Simulation summary

1. trigonal Al3 Ga3 S3 Se2 Te1 (P31m, No. 157): optB88-vdW excess enthalpy over a mechanical mixture of P3m1 GaAlTeS and P3m1 GaAlSeS -1.136 meV per atom